Calculated properties

Formula & Symmetry & System & Method & Remark & Ionization energy [eV] \\
\hline
SbSeO & - & S substituting for Sb in a sheet, 1 in 10 & HSEsol & doubtful: the cell isn't fully relaxed & 5.6 \\
NaMnCl3 & R-3 & (10-11) surface, 21.6 Å film & HSE06 & - & 7.0 \\
InGa₃N₂Sb₂ & R3m & (112̄0)-oriented surface, 7.6 Å film & GGA-PBEsol & - & 4.5 \\
Cd₅S₄Te & I4̄m2 & (100)-oriented surface, 4.2 Å film & HSE06 & - & 5.8 \\
TlAlPo2 & I4/mcm & (100) surface, 8.6 Å film & LDA & - & 5.2 \\
LaSeCl & Pnma & (100)-oriented surface, 7.5 Å film & r²SCAN & - & 5.9 \\
SnGe4S3Te2 & R3m & (11-20) surface, 6.0 Å film & GGA-PBEsol & - & 4.7 \\
β-plumbic oxide & - & (100)-oriented surface, 12.5 Å film & rVV10 & - & 7.7 \\
K₂TeSe₃ & P2₁/c & (001)-oriented surface, 6.3 Å film & GAM & - & 5.1 \\
SnGe₄Si & Cm & (010)-oriented surface, 4.1 Å film, hydrogen-capped & GGA-PBEsol & - & 4.9 \\
M-type GdTaO4 & C2/c & (010) surface, 11.0 Å film & HSE12 & - & 8.4 \\
TiSnS₄ & Imma & (110)-oriented surface, 5.0 Å film & HSE06 & - & 6.6 \\